DFT results

InCu (P6_3/mmc)
functional: hybrid DFT (HSE06)
volume: 19.2 Å³/atom

MoNi (Pmma)
functional: hybrid DFT (HSE06)
volume: 12.7 Å³/atom